Formula; Space group; Case; Functional; Formation energy from the elements [eV atom⁻¹]
Sr2MnO3(OH); P21; -; r2SCAN+U; -2.47
Cl7 Mn1 W1; No. 1; -; r2SCAN+rVV10; -1.27
Cr1 I6 Li1 Rb2; No. 164; -; r2SCAN+rVV10; -1.21
F6 Ge1 Zn1; No. 43; -; HSE06; -2.50
Cl6 Cs2 Pd1; No. 225; -; r2SCAN; -1.46
LiC3I; P3; -; r2SCAN+rVV10; -0.51
F4 Fe1 Na2; No. 65; -; r2SCAN+rVV10; -2.70
IrSbAs; P21/c; -; r2SCAN; -0.52
TlTiF5; I212121; -; r2SCAN+U; -3.21
La1 Ni1 Pt4; No. 187; -; r2SCAN; -0.75
ordered Cs0.5Rb0.5TlF2; No. 139; -; r2SCAN; -2.25
W9Ir9B2; Pmm2; -; PBE; -0.28
Ag2 Ca2 Cu15; No. 166; -; r2SCAN; -0.05
Be3 O5 Sr2; No. 174; spin-paired calculation; r2SCAN; -2.96
Ge1 H1 Si2; No. 164; -; r2SCAN+rVV10; 0.04
Cu3 O6 Sr2; No. 12; -; PBE; -1.44